First-principles data

When the reaction BH(AsH3)⁺(g, rearranged) → B(AsH3)(g) + H⁺(g) is calculated with ωB97M-V//ωB97X-D3(BJ) (remark: not checked against measurements), the dissociation energy D_0 is 10.89 eV. We ran ωB97M-V//ωB97X-D3(BJ) on the gas-phase dissociation Mg(NH2)(OiPr)⁺ → Mg(OiPr)⁺ (rearranged) + NH2 (remark: not checked against measurements) and found that its dissociation energy D_0 is 2.01 eV. When the gas-phase dissociation TiCpCl2⁻ → TiCpCl⁻ + Cl is calculated with ωB97M-V//ωB97X-D3(BJ) (remark: not checked against measurements; a ground state's spin is unsure), the dissociation energy D_0 is 5.45 eV. When gas-phase bond cleavage in SeF6⁻ yielding SeF5 + F⁻ is calculated with ωB97M-V//ωB97X-D3(BJ) (remark: not checked against measurements; unsure, as CCSD(T) disagrees), the dissociation energy D_0 is 3.65 eV. When gas-phase cleavage of the parent ion WSCl4⁺ into the fragment ion WCl4⁺ and atomic S is calculated with ωB97M-V//ωB97X-D3(BJ) (remark: not checked against measurements), the dissociation energy D_0 is 1.98 eV. When the gas-phase dissociation AlH2(SiMe3)⁺ → AlH(SiMe3) + H⁺ is calculated with ωB97M-V//ωB97X-D3(BJ) (remark: not checked against measurements), the dissociation energy D_0 is 9.03 eV. When the gas-phase dissociation MoCp(NO)⁺ → Mo(NO) + Cp⁺ is calculated with ωB97M-V//ωB97X-D3(BJ) (remark: not checked against measurements; spin-contaminated), the dissociation energy D_0 is 5.53 eV. When gas-phase bond cleavage in WF5(NH2)⁻ yielding WF4(NH2) + F⁻ is calculated with ωB97M-V//ωB97X-D3(BJ) (remark: not checked against measurements), the dissociation energy D_0 is 3.71 eV.